tetragonal Sr₃Nb₂O₇ (I4/mmm, #139), point defect Ta_Nb, 1 in every 4 substituted by r2SCAN+D3(BJ)-ATM → density of states within about 0.4 eV of the Fermi level 0.231 states/eV per atom
delta-AuSn (P6₃/mmc, #194) by r2SCAN → density of states within about 0.4 eV of the Fermi level 0.307 states/eV per atom
cubic VCo₃ (Pm3̄m, #221), point defect Ge_Co, 1 in every 24 substituted by HSE06 → density of states within about 0.4 eV of the Fermi level 0.350 states/eV per atom
tetragonal HfNi₇As₂ (I4/mmm, #139), neutral point defect V_Ni (4-fold site), supercell size: 50 atoms by PBEsol → density of states within about 0.4 eV of the Fermi level 0.452 states/eV per atom
orthorhombic Ba₂Mg₃In₄Al (C222, #21), point defect Zn_Mg (4-fold site), 1 in every 9 substituted by r2SCAN → density of states within about 0.4 eV of the Fermi level 0.417 states/eV per atom
monoclinic Sr₂TaNb₄CO₈ (C2, #5), dopants on mutually distant sites by r2SCAN → density of states within about 0.4 eV of the Fermi level 0.174 states/eV per atom
rhombohedral LaY₄Se₅ (R3̄m, #166), neutral point defect V_Y (site 1 of 2), supercell size: 30 atoms by LDA → density of states within about 0.4 eV of the Fermi level 0.431 states/eV per atom
Ta7Mo (P2/m) by MGGAC → density of states within about 0.4 eV of the Fermi level 1.101 states/eV per atom